DFT results

| Crystal | System | Functional | Shortest centre–ligand Se–O bond distance [Å] | Longest Se–O distance from the central atom to a ligand [Å] | Smallest O–Se–O valence angle [degrees] | Largest ∠O–Se–O [degrees] |
|---|---|---|---|---|---|---|
| gaseous SeO2(OH)⁺ | singlet, cation of: hydroxodioxoselenium | ωB97X-D3(BJ) | 1.561 | 1.678 | 111 | 134 |
| gaseous SeO(OH)2 | name: dihydroxooxoselenium | ωB97X-D3(BJ) | 1.605 | 1.763 | 99 | 103 |